Simulation summary

r2SCAN predicts that a (21-30)-oriented YZrRe3Os surface (P6_3mc, hexagonal) has a surface formation energy of 2.6 J/m2.

r2SCAN predicts that the (110) surface of Cs8(NO2)(N3)7 (Pmm2) has a surface formation energy of 0.2 J/m2.